compound, space group, system, functional, result
ZnCdMgS3, "P6_3mc, #186", "(10-10) slab, 3.4-Å-thick slab", PBEsol, surface energy 0.57 J/m²
LaAuGaAl2, Imm2, -, PBEsol, volume 20.3 Å³ per atom
GaCuZr, "Pnma, #62", "(100) slab, 12.9-Å-thick slab", HSE06, density of states within about 0.2 eV of the Fermi level 0.538 states/eV per atom
Cs4Na4Tl4Bi3Sb, R3m, -, PET-MAD-S 1.6 (machine-learned potential), volume 40.4 Å³ per atom